| formula | symmetry | case | method | remark | result |
|---|---|---|---|---|---|
| alpha-quartz SiO2 | P3221 | Ag on Si's site, net spin 1 μB at charge -2 and 0 μB at charge -3, in a metastable form at charge -3 | DD-r2SCAN | an unsure charge correction; such values missed their lab check | photon energy of vertical emission on electron capture at charge -2, if radiative 0.96 eV; vertical photoionization energy for electron emission from charge state -3 4.64 eV; vertical emission energy for radiative capture of a hole by the defect in charge state -3 5.94 eV; vertical hole photoionization energy of the defect in charge state -2 9.63 eV |
| alpha-alumina | - | technetium-for-aluminum substitution (Tc_Al), net spin moment: 1 μB for charge -1, 0 μB for charge -2 | DD-r2SCAN | a lower electronic state was found; such values missed their lab check | photon energy of vertical emission on electron capture at charge -1, if radiative 0.86 eV; vertical photoionization energy for electron emission from charge state -2 3.44 eV; vertical emission energy for radiative capture of a hole by the defect in charge state -2 6.71 eV; vertical hole photoionization energy of the defect in charge state -1 9.29 eV |
| β-gallium oxide | - | vacancy-nitrogen pair (Va_Ga–N_O), with the Ga site 4-coordinated by O (⟨d⟩ = 1.84 Å) and the O site 3-coordinated by Ga (⟨d⟩ = 1.87 Å), net spin moment 1 μ_B at q = -1, 0 μ_B at q = -2, q = -1 metastable | DD-r2SCAN | one charge is never the lowest (negative U); such values missed their lab check | photon energy of vertical emission on electron capture at charge -1, if radiative 0.62 eV; vertical photoionization energy for electron emission from charge state -2 4.15 eV |